At the HSE06 level, the (101) facet of tetragonal Mg5IrPd4 (space group P4/mmm, no. 123) (9.3 Å film) shows a density of states N(E) averaged over approximately EF ± 0.2 eV of 0.286 states/eV per atom. At the MACE-MPA-0 (machine-learned potential) level, the (100) surface of TbRh2Ge2 (space group I4/mmm) (6.1 Å film) shows a surface energy σ of 1.39 J/m2. At the r2SCAN+SOC level, orthorhombic Rh6Zn5B (space group Immm, no. 71) shows an enthalpy of formation of -0.36 eV atom⁻¹. According to HSE06, a (100) film of Zr2AlSi2 (about 8 Å thick (on the ordered crystal's own axes), with Ga for the outermost Al) has a density of states N(E) averaged over approximately EF ± 0.2 eV of 0.386 states/eV per atom. According to HSE06, a neutral rhodium monovacancy (V_Rh) (site 2 of 3) in tetragonal Rh5Pt2 (space group I4/mmm, no. 139) (35-atom cell, Rh-rich) (remark: doubtful: it includes the strain energy of another functional's geometry) has an energy of formation of 1.42 eV. At the PBEsol level, orthorhombic Pd2Cu7Sn3 (space group Imm2, no. 44) shows an enthalpy of formation of -0.14 eV atom⁻¹. According to r2SCAN+SOC, a neutral strontium monovacancy (V_Sr) (site 2 of 3) in tetragonal Ba2Sr8Mg (space group P4/mmm, no. 123) (33-atom cell) has a density of states N(E) averaged over approximately EF ± 0.4 eV of 1.436 states/eV per atom. According to HSE06, tetragonal CsK3Na4Se2Te2 (space group I4mm, no. 107) has a computed E_gap of 2.90 eV. At the HSE06 level, the (11-20) surface of KMnSbI6 (space group P312) (15.1 Å film) shows a magnetization M of 0.56 μ_B/atom. At the r2SCAN+D3(BJ)-ATM level, the (10-11) facet of trigonal Ce2N2Se (space group P-3m1, no. 164) (12.1 Å film) shows a conduction band minimum below the vacuum level of 1.68 eV. According to r²SCAN, the (001) facet of tetragonal CoPd2 (space group I4/mmm, no. 139) (5.5 Å film) has a magnetization M of 0.94 μ_B/atom. According to optB88-vdW, a substitutional sodium impurity at the gallium site (Na_Ga) (site 1 of 2) in 2H ε-GaSe (1 in 16) (remark: doubtful: it includes the strain energy of another functional's geometry) has a substitution energy E_sub of 0.61 eV. According to HSE06, the (110) surface of InGeI3 (space group Cmcm) (16.5 Å film) (remark: doubtful: the cells may differ in a second way, such as a distortion that only some of them made, so their differences needn't come from the stated change) has a computed E_gap of 2.48 eV. At the PET-OMAD-S (machine-learned potential) level, the (010) facet of orthorhombic ZrPt4Pd (space group Cmcm, no. 63) (5.9 Å film) shows a surface energy σ of 2.32 J/m2. According to PET-OMat-S (machine-learned potential), a substitutional zinc impurity at the tin site (Zn_Sn) in hexagonal Y5Sn3 (space group P6_3/mcm, no. 193) (1 in 12) has a substitution energy E_sub of 1.70 eV. According to HSE06, the (110) facet of monoclinic Ta4Nb2C5 (space group C2/m, no. 12) (9.0 Å film) has a computed E_gap of 0.00 eV. At the r2SCAN+D3(BJ) level, a substitutional gallium impurity at the zinc site (Ga_Zn) in cubic Ti2PdZn (space group F-43m, no. 216) (1 in 8) shows a density of states N(E) averaged over approximately EF ± 0.4 eV of 0.703 states/eV per atom, a spin polarisation near the Fermi level of 58.25 %, a net spin magnetisation per cell of 19.45 Bohr magnetons and a largest on-site spin moment of 1.284 Bohr magnetons. According to r2SCAN+SOC, a neutral P vacancy in a sheet of AsP (32-atom cell, P-rich) (remark: doubtful: it includes the strain energy of another functional's geometry) has an energy of formation of 2.05 eV. At the r²SCAN level, the (100) surface of YSc4N5 (space group C2/m) (9.3 Å film) shows an ionization energy of 3.85 eV. According to HSE06, triclinic Be2Ge2PSb2As (space group P1, no. 1) has an average volume per atom of 21.6 Å³/atom. At the PBEsol level, monoclinic Sr6Au9Ag3Al10Cd2 (space group P2, no. 3) (far pair) shows a density of states N(E) averaged over approximately EF ± 0.4 eV of 0.470 states/eV per atom. At the HSE06 level, tetragonal CaRuCoSi2 (space group I-4m2, no. 119) (remark: doubtful: it includes the strain energy of another functional's geometry) shows an enthalpy of formation of -0.61 eV atom⁻¹. At the PBEsol level, the (110) facet of tetragonal Ta4VMo (space group P4/mmm, no. 123) (9.0 Å film) shows a computed E_gap of 0.00 eV. According to r²SCAN, PtNi7Ge8 (space group Cm) has a density of states N(E) averaged over approximately EF ± 0.4 eV of 0.310 states/eV per atom.